When orthorhombic Rb₂BaIrO₅ in Immm is calculated with DFT-r2SCAN, the electron effective mass mn* (density of states) is 6.5 m_0, the electron effective density of states (Nc) at 300 K is 4.1e+20 per cm³, the CB1–CB2 separation within the CBM spin channel is 0.01 eV, the hole effective mass is 4.6 m_0, the m*_DOS,h is 7.5 m_0 and the valence band effective density of states Nv at 300 K is 5.1e+20 per cm³.

When cubic Ba₂NF in Fd-3m is calculated with DFT-r2SCAN, the electron effective mass mn* (density of states) is 0.61 m_0, the electron effective density of states (Nc) at 300 K is 1.2e+19 per cm³, the energy distance from the lowest conduction band to the next is 0.11 eV, the hole effective mass is 3.8 m_0, the m*_DOS,h is 6.6 m_0 and the valence band effective density of states Nv at 300 K is 4.2e+20 per cm³.

When monoclinic Rb₂Ag₂PuSe₄ in C2/m is calculated with r2SCAN+rVV10, the electron effective mass mn* (density of states) is 8.5 m_0, the electron effective density of states (Nc) at 300 K is 6.2e+20 per cm³, the CB1–CB2 separation within the CBM spin channel is 0.08 eV, the hole effective mass is 1.2 m_0, the m*_DOS,h is 2.4 m_0 and the valence band effective density of states Nv at 300 K is 9.6e+19 per cm³.

We ran r2SCAN+U on orthorhombic AcMoO₃ in Imma and found that its electron effective mass mn* (density of states) is 0.69 m_0, its electron effective density of states (Nc) at 300 K is 1.4e+19 per cm³, its CB1–CB2 separation within the CBM spin channel is 0.36 eV, its hole effective mass is 4.0 m_0, its m*_DOS,h is 13 m_0 and its valence band effective density of states Nv at 300 K is 1.2e+21 per cm³.